At the DFT-r2SCAN level, Mg5In2 [Ibam] shows an elastic tensor component C44 of 23.5 GPa, an elastic tensor component C55 of 30.0 GPa and an elastic tensor component C66 of 14.9 GPa. At the DFT-r2SCAN level, Ga2 Ir1 Mg1 [Cmcm] shows an elastic tensor component C44 of 43.8 GPa, an elastic tensor component C55 of 72.9 GPa and an elastic tensor component C66 of 50.0 GPa. At the DFT-r2SCAN level, Ag1 As4 Ca2 Cu3 [P-4m2] shows an elastic tensor component C11 of 111 GPa, an elastic tensor component C12 of 71.3 GPa, an elastic tensor component C13 of 65.0 GPa, an elastic tensor component C33 of 134 GPa, an elastic tensor component C44 of 35.4 GPa and an elastic tensor component C66 of 24.8 GPa. At the DFT-r2SCAN level, Pt3Ge4 [C2/m] shows an elastic tensor component C46 of -19.4 GPa. According to DFT-r2SCAN, Pd2CuGa6 [P-3m1] has an elastic tensor component C11 of 137 GPa, an elastic tensor component C12 of 87.4 GPa, an elastic tensor component C13 of 83.0 GPa, an elastic tensor component C33 of 162 GPa, an elastic tensor component C44 of 26.8 GPa and an elastic tensor component C14 of -8.2 GPa. At the DFT-r2SCAN level, Mg5Pt10Si16 [F-43m] shows an elastic tensor component C11 of 226 GPa, an elastic tensor component C12 of 99.5 GPa and an elastic tensor component C44 of 73.7 GPa. At the DFT-r2SCAN level, Ca2 Pd3 Sb2 [C2/m] shows an elastic tensor component C44 of 30.3 GPa, an elastic tensor component C55 of 20.8 GPa, an elastic tensor component C66 of 16.7 GPa, an elastic tensor component C15 of 2.1 GPa, an elastic tensor component C25 of -13.4 GPa and an elastic tensor component C35 of 10.6 GPa. At the DFT-r2SCAN level, strontium zinc oxysulfide [Pnma] shows an elastic tensor component C11 of 148 GPa, an elastic tensor component C12 of 25.8 GPa, an elastic tensor component C13 of 37.2 GPa, an elastic tensor component C22 of 122 GPa, an elastic tensor component C23 of 53.1 GPa and an elastic tensor component C33 of 94.3 GPa.